Compound, Symmetry, Case, Functional, Remark, Result
CrFeAs, P4/nmm, "(100) surface, 3.6 Å film", DFT-PBEsol, -, mean distance to the nearest neighbour 2.338 Å; distance between the film's outermost nuclei 2.786 Å; shortest distance between two atoms 2.285 Å
RbNaClI, P4mm, "(110) surface, 12.9 Å film", DFT-PBE, -, mean distance to the nearest neighbour 2.944 Å; distance between the film's outermost nuclei 9.859 Å; shortest distance between two atoms 2.635 Å
rhombohedral LiAlPI(11-20), "R3m, No. 160", 4.2-Å-thick slab, DFT (LDA), "doubtful: the cells may differ in a second way, such as a distortion that only some of them made, so their differences needn't come from the stated change", mean distance to the nearest neighbour 2.381 Å; distance between the film's outermost nuclei 4.588 Å; shortest distance between two atoms 2.237 Å
RuIrSi2, -, "(110)-oriented film, approximately 15 Å thick, with Co on the outermost Ru sites", DFT-PBEsol, -, mean distance to the nearest neighbour 2.439 Å; height between the outermost atoms 12.68 Å; distance from a replaced site to the nearest atom of the rest of the film 2.252 Å
zinc-blende GaBi(110), "F-43m, No. 216", 4.6-Å-thick slab, DFT-PBE, -, mean distance to the nearest neighbour 2.753 Å; distance between the film's outermost nuclei 2.911 Å; shortest distance between two atoms 2.753 Å
rock-salt RbF(001), "Fm-3m, No. 225", 14.4-Å-thick slab, DFT (r2SCAN), -, mean distance to the nearest neighbour 2.786 Å; distance between the film's outermost nuclei 11.25 Å; shortest distance between two atoms 2.767 Å
orthorhombic GeSc2SeTe3(010), "Imm2, No. 44", 5.7-Å-thick slab, DFT (LDA), -, mean distance to the nearest neighbour 2.671 Å; distance between the film's outermost nuclei 3.542 Å; shortest distance between two atoms 2.553 Å
orthorhombic TaNb2WO8(010), "Cmm2, No. 35", 7.0-Å-thick slab, DFT-PBEsol, -, mean distance to the nearest neighbour 1.933 Å; distance between the film's outermost nuclei 7.106 Å; shortest distance between two atoms 1.852 Å
rhombohedral ZrNbC2(11-20), "R-3m, No. 166", 8.0-Å-thick slab, DFT (r2SCAN), -, mean distance to the nearest neighbour 2.173 Å; distance between the film's outermost nuclei 6.366 Å; shortest distance between two atoms 2.072 Å
monoclinic AgIn(100), "C2/m, No. 12", 7.2-Å-thick slab, DFT-PBE, -, mean distance to the nearest neighbour 2.986 Å; distance between the film's outermost nuclei 5.453 Å; shortest distance between two atoms 2.936 Å
TcO2, P21/c, "(010) surface, 7.1 Å film", DFT-PBEsol, -, mean distance to the nearest neighbour 1.905 Å; distance between the film's outermost nuclei 6.913 Å; shortest distance between two atoms 1.845 Å
trigonal In2AlAs2Sb(11-20), "P3m1, No. 156", 4.3-Å-thick slab, DFT-PBEsol, -, mean distance to the nearest neighbour 2.541 Å; distance between the film's outermost nuclei 3.231 Å; shortest distance between two atoms 2.409 Å
Re, P63/mmc, "(0001) surface, 11.2 Å film", DFT-PBE, -, mean distance to the nearest neighbour 2.685 Å; distance between the film's outermost nuclei 8.818 Å; shortest distance between two atoms 2.662 Å
rhombohedral InSbTe3, "R3m, No. 160", "nanosheet, layer count 1", PBE+D3(BJ), -, mean distance to the nearest neighbour 2.975 Å; height between the outermost atoms 7.135 Å; lattice constant a 4.249 Å
monoclinic ordered TiGe0.5Si1.5(100), "C2, No. 5", 4.2-Å-thick slab, DFT-PBE, -, mean distance to the nearest neighbour 2.473 Å; distance between the film's outermost nuclei 2.524 Å; shortest distance between two atoms 2.421 Å
hexagonal BN, "P-6m2, No. 187", "nanosheet, 3 ML", rev-vdW-DF2, -, mean distance to the nearest neighbour 1.450 Å; height between the outermost atoms 6.540 Å; mean spacing of the layers 3.269 Å
wurtzite InSb(10-10), -, 8.0-Å-thick slab, DFT-PBEsol, -, mean distance to the nearest neighbour 2.791 Å; distance between the film's outermost nuclei 5.960 Å; shortest distance between two atoms 2.757 Å
LaMn2Si2, I4/mmm, "(101) surface, 3.7 Å film", DFT-PBEsol, -, mean distance to the nearest neighbour 2.475 Å; distance between the film's outermost nuclei 2.793 Å; shortest distance between two atoms 2.325 Å
rhombohedral GaVC2(11-20), "R3m, No. 160", 8.2-Å-thick slab, DFT-PBEsol, -, mean distance to the nearest neighbour 1.881 Å; distance between the film's outermost nuclei 6.663 Å; shortest distance between two atoms 1.772 Å
orthorhombic WB(001), -, 9.3-Å-thick slab, DFT-PBE, -, mean distance to the nearest neighbour 2.066 Å; distance between the film's outermost nuclei 7.732 Å; shortest distance between two atoms 1.818 Å
PtNiGeSi, -, "(110)-oriented film, ~7 Å slab cut parallel to {110} of the tetragonal parent structure, with V occupying the outermost Ge sites", DFT-PBEsol, -, mean distance to the nearest neighbour 2.358 Å; height between the outermost atoms 4.812 Å; distance from a replaced site to the nearest atom of the rest of the film 2.329 Å
rhombohedral FeNiSi4(11-20), "R-3m, No. 166", 7.6-Å-thick slab, DFT-PBE, doubtful, mean distance to the nearest neighbour 2.324 Å; distance between the film's outermost nuclei 5.918 Å; shortest distance between two atoms 2.296 Å
monoclinic ZrSnSe2S2, "P2/m, No. 10", "nanosheet, 3 ML", PBE+D3(BJ), -, mean distance to the nearest neighbour 2.584 Å; height between the outermost atoms 15.01 Å; mean spacing of the layers 5.947 Å
monoclinic ordered W0.25Mo0.75S2, "Cm, No. 8", "nanosheet, layer count 1", PBE+D3(BJ), -, mean distance to the nearest neighbour 2.403 Å; height between the outermost atoms 3.146 Å; lattice constant a 3.154 Å; lattice constant b 10.93 Å
rhombohedral Al2O3(11-20), "R-3, No. 148", 9.6-Å-thick slab, DFT-PBEsol, -, mean distance to the nearest neighbour 1.814 Å; distance between the film's outermost nuclei 9.085 Å; shortest distance between two atoms 1.708 Å
monoclinic Mg4PdZn(100), "C2/m, No. 12", 15.2-Å-thick slab, DFT-PBE, -, mean distance to the nearest neighbour 2.768 Å; distance between the film's outermost nuclei 13.18 Å; shortest distance between two atoms 2.739 Å
hexagonal Ti3Al(0001), "P63/mmc, No. 194", 6.9-Å-thick slab, DFT-PBEsol, -, mean distance to the nearest neighbour 2.775 Å; distance between the film's outermost nuclei 4.674 Å; shortest distance between two atoms 2.742 Å
Mg2Sn, -, "(111) film, about 12 Å thick, with Hg for the outermost Mg", DFT-PBE, -, mean distance to the nearest neighbour 2.876 Å; height between the outermost atoms 8.953 Å; distance from a replaced site to the nearest atom of the rest of the film 2.804 Å
cuprite (Cu2O), -, "(111) facet, 10.0-Å-thick slab", DFT-PBE, -, mean distance to the nearest neighbour 1.869 Å; distance between the film's outermost nuclei 8.876 Å; shortest distance between two atoms 1.842 Å
orthorhombic ordered InP0.8As0.2(100), "Imm2, No. 44", 4.2-Å-thick slab, DFT-PBE, -, mean distance to the nearest neighbour 2.525 Å; distance between the film's outermost nuclei 3.016 Å; shortest distance between two atoms 2.510 Å
rutile GeO2(101), -, 9.6-Å-thick slab, DFT (LDA), -, mean distance to the nearest neighbour 1.831 Å; distance between the film's outermost nuclei 8.789 Å; shortest distance between two atoms 1.776 Å
monoclinic ordered InSbSe0.5Te2.5(010), "Cm, No. 8", 8.5-Å-thick slab, DFT-PBE, -, mean distance to the nearest neighbour 2.772 Å; distance between the film's outermost nuclei 8.930 Å; shortest distance between two atoms 2.604 Å